Crystal; Symmetry; Case; Theory; Result
monoclinic HfVSe3Te; Pm, no. 6; treated as non-magnetic; MVS; calculated energy gap 0.00 eV
GaB2As3; P63mc; -; TM; near-Fermi-level density of states (DOS, window half-width ≈ 0.4 eV) 0.084 states/eV per atom